DFT (r2SCAN) predicts that Li$_4$CaP$_2$ (R$\bar{3}$m, No. 166) has a crystal density of 1.86 g/cc, an E$_{compound}$ − E$_{competing}$ phases of 4 meV/atom and a cohesive energy of 3.13 eV atom⁻¹.
DFT (r2SCAN) gives pyrochlore Y$_2$Cr$_2$O$_7$ a largest site-resolved magnetic moment of 1.78 μB and a saturation magnetization of 0.38 T.
HSE06+D3 predicts that CdAsO$_2$F (P1, No. 1) has a calculated bandgap energy of 3.64 eV.
DFT (PBE) gives CaMn$_2$Ge$_2$ (I4/mmm, No. 139) a net magnetization of 0.00 μB per atom.
DFT (r2SCAN) predicts that Gd$_2$Ir$_3$PtSi$_4$ (P$\bar{4}$m2, No. 115) has a formation energy of -1.12 eV atom⁻¹.
r²SCAN+U gives Na$_2$Ni$_3$RuO$_8$ (C2/m, No. 12) a V/N of 11.6 Å³ per atom.
DFT (PBE) predicts that HfMnIr$_2$ (Fm$\bar{3}$m, No. 225) has a formation energy of -0.56 eV atom⁻¹.
DFT (r2SCAN) predicts that Ba$_3$Sb$_2$ (P$\bar{3}$m1, No. 164) has a formation energy of -1.28 eV atom⁻¹. Measurements on Ba3Sb2 (phase not stated) find a formation enthalpy of -733 kJ/mol.